Simulation summary

Pd2RhCr [#123]; r²SCAN; permittivity at 633 nm (ε1): -15; permittivity at 633 nm (ε2): 16
AgIr5Y6 [#71]; r²SCAN; permittivity at 633 nm (ε1): -6.1; permittivity at 633 nm (ε2): 11